DFT results

tetragonal LiO2Cl (space group P4_2/ncm), sheet, 1 layer thick / HSE12s / electron affinity (EA): 0.69 eV
tetragonal Al2SiTe (space group I-42d), (110) surface plane, 14.7 Å slab / r2SCAN+SOC / electron affinity (EA): 4.40 eV
t-HfO2, (101) surface plane, 5.8 Å slab / r²SCAN / electron affinity (EA): 2.14 eV [observed: HfO2 (phase not stated): electron affinity 2.7 eV]
tetragonal CsNaSb (cesium sodium antimonide) (space group I4/mmm), (100) surface plane, 5.5 Å slab / r²SCAN / electron affinity (EA): 1.49 eV
orthorhombic In2S3 (indium sulfide) (space group Cmc2_1), sheet, 1 layer thick / rVV10 / electron affinity (EA): 5.30 eV
MgSnAt4, sheet / HISS / electron affinity (EA): 3.39 eV
tetragonal Cs2MnF2Cl4 (space group I4/mmm), (100) surface plane, 13.8 Å slab / PBEsol / electron affinity (EA): 5.32 eV
orthorhombic CdZn3S4 (cadmium zinc sulfide) (space group Pmn2_1), (100) surface plane, 9.6 Å slab / HSE06 / electron affinity (EA): 3.37 eV
tetragonal Pb5SSe3Te (space group I4mm), (100) surface plane, 4.3 Å slab / BLYP / electron affinity (EA): 3.11 eV
monoclinic Ag2B2SSe3 (space group C2), (100) surface plane, 4.5 Å slab / r²SCAN / electron affinity (EA): 4.33 eV
tetragonal HoVO4 (holmium vanadium oxide) (space group I4_1/amd), (100) surface plane, 7.1 Å slab / PBEsol+U+SOC / electron affinity (EA): 4.06 eV
tetragonal Cu2MoSe4 (copper molybdenum selenide) (space group P-42m), sheet, 1 layer thick / optPBE-vdW / electron affinity (EA): 4.44 eV
tetragonal Sr2ZnO2I2 (space group I4/mmm), sheet, 3L / EV93 / electron affinity (EA): 2.93 eV
trigonal As (space group P-3m1), sheet, 2L / LDA+SOC / electron affinity (EA): 4.45 eV
MgPbS2 (space group R-3m), (11-20) surface, 7.8 Å film / N12 / electron affinity (EA): 2.74 eV
orthorhombic GaAlAsSb (space group Pmm2), (010) surface plane, 10.5 Å slab / WC / electron affinity (EA): 4.15 eV
orthorhombic Sn2SSe3 (space group Pmn2_1), sheet, 2L / rev-vdW-DF2 (remark: doubtful) / electron affinity (EA): 5.49 eV
Cs2CaF4 (space group I4/mmm), (001) surface, 22.1 Å film / HSE06 / electron affinity (EA): 0.42 eV
In4AlN2As3 (space group R3m), (11-20) surface, 7.8 Å film / PBEsol / electron affinity (EA): 4.55 eV
Ga4AlP3As2 (space group R3m), (11-20) surface, 5.9 Å film / HISS+SOC / electron affinity (EA): 4.78 eV
Mg2C3 (space group C2/m), (010) surface, 9.3 Å film / HSE06 / electron affinity (EA): 2.13 eV
monoclinic Ga2Ge2O7 (space group C2/m), (010) surface plane, 4.3 Å slab / r²SCAN / electron affinity (EA): 4.29 eV
monoclinic NbSe2Br2 (space group C2/m), sheet, 2L / r2SCAN+D3(BJ)-ATM / electron affinity (EA): 4.16 eV
CsAgSe4 (space group P212121), (100) surface, 8.6 Å film / MVS / electron affinity (EA): 3.94 eV